Calculated properties

* LaNiAl [P21/c]: r2SCAN+SOC electronic DOS in a window of about ±0.4 eV centered on the Fermi energy 0.520 states/eV per atom
* tetragonal InBi [P4/nmm]: HSE03 electronic DOS in a window of about ±0.4 eV centered on the Fermi energy 0.272 states/eV per atom
* tetragonal Ca₂Pt₃CuAl₄ [P-4m2], neutral Ca_Pt (5-fold site), simulation box of 30 atoms: rev-vdW-DF2 electronic DOS in a window of about ±0.4 eV centered on the Fermi energy 0.479 states/eV per atom
* orthorhombic NaBaTa₂O₆ [Cmmm], neutral V_O (site 2 of 2), simulation box of 30 atoms: PBEsol electronic DOS in a window of about ±0.4 eV centered on the Fermi energy 0.229 states/eV per atom
* tetragonal Cr₂NiB₂ [P4/mbm], neutral Cr_Ni, simulation box of 40 atoms: PBEsol electronic DOS in a window of about ±0.4 eV centered on the Fermi energy 0.725 states/eV per atom
* orthorhombic Ca₂CuO₃ [Immm], Y_Ca, 1 in every 10 substituted: r²SCAN electronic DOS in a window of about ±0.4 eV centered on the Fermi energy 0.174 states/eV per atom
* tetragonal Ba₄ZnAl [P4/mmm], neutral Al_Zn, simulation box of 24 atoms: optB88-vdW electronic DOS in a window of about ±0.4 eV centered on the Fermi energy 0.946 states/eV per atom
* Cu3Au-type TiPt₃, Ir_Ti, 1 in every 8 substituted: HSE12 (remark: doubtful) electronic DOS in a window of about ±0.4 eV centered on the Fermi energy 0.339 states/eV per atom